Computed values

| compound | system | theory | remark | result |
|---|---|---|---|---|
| amorphous In-Ga oxide (In:Ga = 1:5) | O atom (bonded to 3 Ga; 3.30 Å from the defect) at an O vacancy (charge +2; the missing O was bonded to 1 In and 2 Ga; nearest metals Ga at 2.2 Å, Ga at 2.4 Å, Ga at 2.8 Å, Ga at 2.8 Å and In at 2.9 Å) | LAK on r²SCAN geometries | such values missed their lab check; a learned potential made the glass | quadrupole coupling C_Q of ¹⁷O 3.94 MHz |
| In-Ga-Zn oxide (amorphous, 2:1:2 metal atomic ratio) | O atom (bonded to 2 In and 1 Ga at 1.81 to 2.18 Å), quenched structure 5, no defects | r2SCAN meta-GGA | such values missed their lab check; a learned potential made the glass | quadrupole coupling C_Q of ¹⁷O 4.68 MHz; field-gradient asymmetry η 0.69 |
| indium gallium oxide (amorphous, 2 In per 1 Ga) | O atom (bonded to 3 In and 1 Ga; 3.92 Å from the defect) at interstitial H (charge +1; as a hydroxyl; nearest metals In at 2.6 Å, In at 2.8 Å, In at 2.8 Å, Ga at 3.3 Å and In at 3.6 Å) | HSE06 on r²SCAN geometries | such values missed their lab check; a learned potential made the glass | quadrupole coupling C_Q of ¹⁷O -3.85 MHz |
| indium gallium oxide (amorphous, 1 In per 1 Ga) | O atom (bonded to 1 In and 2 Ga; 3.98 Å from the defect) at interstitial H (charge +1; as a hydroxyl; nearest metals In at 2.4 Å, Ga at 2.4 Å, Ga at 2.5 Å, In at 2.6 Å and In at 3.8 Å) | LAK on r²SCAN geometries | such values missed their lab check; a learned potential made the glass | quadrupole coupling C_Q of ¹⁷O 4.82 MHz |